DFT results

[r2SCAN] orthorhombic CrLaSe3 (Pnma): mass density = 6.02 g cm⁻³, cohesive energy Ec = 4.56 eV atom⁻¹
[r2SCAN] cubic AgO4Pt3 (Pm-3n): V/N = 12 Å³ per atom
[r2SCAN] orthorhombic CsF6MnV (Imma): maximum atomic magnetic moment μ_max = 4.16 μB, magnetic polarization J = 0.00 T, energy by which FM order is favored over the best competing order = -7 meV per magnetic atom
[r²SCAN+U] triclinic Ag3F14V2 (P-1) (remark: the magnetic order is undecided): maximum atomic magnetic moment μ_max = 0.41 μB, magnetic polarization J = 0.04 T, energy by which FM order is favored over the best competing order = 0.0 meV per magnetic atom
[r2SCAN] tetragonal Au4PrZn2 (I4/mmm): formation enthalpy = -0.6 eV atom⁻¹
[r2SCAN] rhombohedral AgSe2Y (R-3m): V/N = 24 Å³ per atom
[r2SCAN] Zn7In11Sn7P25 (P1): mass density = 4.61 g cm⁻³, formation energy ΔEcp relative to the most competing phases = 6 meV/atom, cohesive energy Ec = 3.20 eV atom⁻¹
[r2SCAN] monoclinic Mn2S10Sc7 (C2/m): V/N = 18 Å³ per atom
[r2SCAN] orthorhombic B4La2Rh5 (Fmmm): formation enthalpy = -0.8 eV atom⁻¹
[PBE] LiLa4CuO8 (Cmmm): total magnetic moment per atom = 0.0 μB/atom
[r²SCAN+rVV10] monoclinic CsNaO6Ru2 (C2/m): V/N = 17 Å³ per atom
[r2SCAN] triclinic AlPO4·H2O (P1): mass density = 2.36 g cm⁻³, formation energy ΔEcp relative to the most competing phases = 31 meV/atom, cohesive energy Ec = 5.11 eV atom⁻¹
[r²SCAN+U] BeCrO4 (Cc): V/N = 15 Å³ per atom
[r²SCAN+rVV10] tetragonal Cl5CsHg4 (P4/nmm): mass density = 6.39 g cm⁻³, formation energy ΔEcp relative to the most competing phases = 79 meV/atom, cohesive energy Ec = 2.01 eV atom⁻¹
[PBEsol] hexagonal CuNi4Y (P-6m2): calculated bandgap energy = 0.0 eV
[r²SCAN+rVV10] Cs2CeCl6 (P-3m1): mass density = 3.60 g cm⁻³, formation energy ΔEcp relative to the most competing phases = -90 meV/atom, cohesive energy Ec = 3.96 eV atom⁻¹
[r2SCAN] monoclinic NaO5TaTe (C2/m): V/N = 16 Å³ per atom
[r2SCAN] rhombohedral MnS2Yb (R-3m): V/N = 20 Å³ per atom
[PBE] CsTl4Cl5 (I4/m): total magnetic moment per atom = 0.0 μB/atom
[r2SCAN] tetragonal EuF3LaO (P4/nmm) (remark: the magnetic order is undecided): total magnetic moment per atom = 1.2 μB/atom
[r²SCAN+rVV10] rhombohedral Cu8Na3Se8 (R-3m): total magnetic moment per atom = 0.0 μB/atom
[r2SCAN] Na3Al5O9 (P-3m1): mass density = 3.32 g cm⁻³, formation energy ΔEcp relative to the most competing phases = 102 meV/atom, cohesive energy Ec = 5.61 eV atom⁻¹
[PBE] rhombohedral Li2Sr2Te3 (R-3m): total magnetic moment per atom = 0.0 μB/atom
[HSE06] KSrBi (P4/nmm): calculated bandgap energy = 1.2 eV